DFT results

Formula; Symmetry; Functional; Colour CIELAB (L*); Colour CIELAB (a*); Colour CIELAB (b*); Colour CIELAB (C*)
cubic intermetallic BaBi₃; Pm3̄m, #221; r²SCAN+rVV10; 88; 1; 5; 5
cubic intermetallic ZrCo₄Ag; F4̄3m, #216; DFT (r2SCAN); 80; 2; 1; 2
Pd6AgAl; P4/mmm; DFT (r2SCAN); 83; 0.00; 3; 3
Ba3Ni4Ge4; Immm; DFT (r2SCAN); 75; 0.00; 10; 10